Calculated properties

* B1-phase GaN with Zn occupying 8.33% and Ta occupying 4.17% of cation sites, fully relaxed Ga$_{42}$Zn$_{4}$Ta$_{2}$N$_{48}$ supercell, one special quasi-random structure: r2SCAN+rVV10 volume per cation 19.00 Å³
* second transition state in the aqueous oxidation of the Si-Ge bond of SiHF2-GeH3 (a cluster model of SiGe) by HO2⁻, 3 further explicit waters, etchant at 1 mol/L, multistep oxidation; at this point: Ge-O forms, Si-Ge breaks, O-O breaks and H transfer: ωB97M-V/SMD//B3LYP-D4 Wiberg index of the scissile Si–Ge bond to the leaving group 0.61, central Si atomic charge (IAO) 1.51 e, leaving Ge atom charge (IAO) 0.09 e
* gas-phase oxidative addition Mo(CH2CHCH2)Cp(CO) + Si2H6 → Mo(CH2CHCH2)(SiH3)2Cp(CO): transition-state theory with Eckart tunneling on ωB97M-V//ωB97X-D3(BJ) (remark: this method missed its lab check on rates; part of the path wasn't followed, so the barrier may be higher; overstated, as the saddle lies below the reactants; may be far slower at low pressure) log₁₀[k$_{∞}$(100 °C)/(cm³ molec⁻¹ s⁻¹)] -15.6, log₁₀[k$_{∞}$(200 °C)/(cm³ molec⁻¹ s⁻¹)] -15.6, log₁₀[k$_{∞}$(300 °C)/(cm³ molec⁻¹ s⁻¹)] -15.5, log₁₀[k$_{∞}$(400 °C)/(cm³ molec⁻¹ s⁻¹)] -15.4
* La_W defect in a free-standing 2H-WSe$_{2}$ monolayer: rev-vdW-DF2 (remark: such values missed their lab check) (+/0) level relative to the valence band maximum -0.20 eV, (+/0) level's depth below the conduction band minimum 1.80 eV, absolute (+1/0) transition level (vacuum level = 0) -5.52 eV, (0/-) level relative to the valence band maximum 0.69 eV, (0/-) level's depth below the conduction band minimum 0.91 eV, absolute (0/-1) transition level (vacuum level = 0) -4.63 eV